ZrVF₆ in Fm3̄m; PBE+U; theoretical band gap: 3.1 eV
WTiSi₂ in Pmc2₁; r²SCAN; E_form: -0.4 eV per atom
AuGa3 in Pm-3n; r²SCAN; E_form: 0.1 eV per atom
Fe₃Co₃Pt₂ in Pmmm, uniaxial [100] strain of +2.25%; GGA-PBEsol; longest Pt bond length in the first coordination shell: 2.605 Å
ordered Ga₀.₅In₀.₅Co₃N in P4/mmm; GGA-PBEsol; E_form: -0.2 eV per atom
W₃MnCo₄P₄ in Pm, biaxially strained by +0.8% in the (010) plane; GGA-PBEsol; net magnetization: 0.3 Bohr magnetons per atom
InGaN2 in Cm, +1.5% uniaxial strain along [001]; GGA-PBEsol; electron band mass: 0.06 m0
PtAuAg₂Zn₄ in Pmmm, lattice fixed to that of PtAuCu₂Zn₄; GGA-PBEsol; mean NN distance: 2.627 Å; average of the 12 shortest interatomic distances from the Ag site: 2.690 Å
SnGeSiN₄ in Pm, +5.4% [010]/[001] shear strain; HSE06@PBE; theoretical direct gap E_g,dir: 2.913 eV
CuSe₃ in P4/mmm; PET-OMAD-S (machine-learned potential); bulk elastic modulus: 35 GPa
K₄LiAlF₈ in C2/m; GGA-PBE (remark: doubtful); reciprocal of the direction-averaged inverse hole effective mass: 7.605 m0
TaS₂, sheet, biaxially strained in plane by +2%; PW91; DOS near E_F (about ±0.2 eV): 0.573 states/eV per atom
Pt₄IrAl₃ in P3m1; GGA-PBEsol; DOS near E_F (about ±0.2 eV): 0.507 states/eV per atom
Na₂La₂Si₃O₁₀ in I4/mmm; r2SCAN+D3(BJ); theoretical direct gap E_g,dir: 4.338 eV
TiO₂ in Pnma; GGA-PBEsol; longest Ti bond length in the first coordination shell: 1.979 Å
ordered Sc₀.₈Al₀.₂N in R3̄m; r²SCAN (remark: doubtful: it includes the strain energy of another functional's geometry); E_form: -2.0 eV per atom